According to RPBE ΔSCF on r²SCAN+rVV10 geometries, an N atom (bonded to 2 C, and to Ru of the surface) of intact adsorbed pyridine on bare Ru(0001) surface (θ = 0.99 nm⁻²) (remark: not checked against measurements) has a core-level N 1s binding-energy shift (relative to N bonded to 2 C in gaseous pyridine, after adding the adsorbate-free surface's work function) of -1.50 eV.